First-principles data

* rock-salt BaTe in Fm3̄m: DFT (LDA) ν (Hill average) 0.271, longitudinal sound velocity v_l (polycrystalline) 3.341 km s⁻¹, shear sound speed (polycrystalline) 1.874 km s⁻¹, Debye temperature from elastic wave velocities 180.6 K
* hexagonal sodium thallium sulfide (NaTlS₂) in P6̄m2: DFT-HSE06 density 4.358 g/cm3, mean NN distance 2.629 angstrom, length of lattice vector a 4.955 angstrom, lattice parameter c 5.223 angstrom, ⟨d⟩ from the Na site to its 6 NNs 3.258 angstrom